Computed values

crystal; system; method; remark; log10 of the reaction probability per collision from the gas (300 °C, if the layer doesn't block it)
reaction Ru(cymene)(chd)* → Ru(chd)* + cymene* on Ru(0001) precovered with 10.1 H per nm²; 1.59 nm² cell, chd: 1,3-cyclohexadiene, cymene: p-cymene; harmonic transition-state theory on r2SCAN+rVV10//rev-vdW-DF2; "the same calculation in rev-vdW-DF2 missed its lab check on clean surfaces' barriers; the search may have missed a lower arrangement of the layer; the path may rise further; any barrier to entering the layer is left out; only an estimate, as no saddle converged; may be too fast, as any rise to the separated fragments isn't counted"; 0.0
Mo(N(CH3)2)4* → Mo(CH3NCH2)(N(CH3)2)3* + H* on O-precovered Mo(110) (11.4 O/nm²); supercell area of 1.75 nm²; harmonic transition-state theory on rev-vdW-DF2; "this method missed its lab check on clean surfaces' barriers; the layer has a lower arrangement that the search missed; any barrier to entering the layer is left out; may be too fast, as any rise to the separated fragments isn't counted"; 0.0